Simulation summary

* AlN(0001) with 0.75 ML NH₂ + 0.25 ML NH₃ on the surface Al atoms, trimethoxy(propyl)silane adsorbed, simulation cell cross-section 1.00 nm²: transition-state theory on HSE06-D3(BJ)//r2SCAN+rVV10 (remark: not checked against measurements; the polar slab has an unscreened field) Arrhenius activation energy of molecular desorption at 250 °C 0.70 eV, log10 k_des (k_des in s⁻¹) for desorption of the intact molecule at 150 °C 9.8, log10 k_des (k_des in s⁻¹) for desorption of the intact molecule at 250 °C 11.5, log10 k_des (k_des in s⁻¹) for desorption of the intact molecule at 350 °C 12.5
* bare TiSi₂ (C54) (001), dicarbonyl(cyclopentadienyl)(ethyl)ruthenium adsorbed, simulation cell cross-section 1.57 nm²: transition-state theory on optB88-vdW//r2SCAN+rVV10 (remark: not checked against measurements; includes a rearrangement of the surface; the adsorbed molecule has a nearly broken bond; the slab has a lower form) Arrhenius activation energy of molecular desorption at 250 °C 2.47 eV, log10 k_des (k_des in s⁻¹) for desorption of the intact molecule at 150 °C -7.1, log10 k_des (k_des in s⁻¹) for desorption of the intact molecule at 250 °C -1.4, log10 k_des (k_des in s⁻¹) for desorption of the intact molecule at 350 °C 2.4, log10 k_des (k_des in s⁻¹) for desorption of the intact molecule at 450 °C 5.1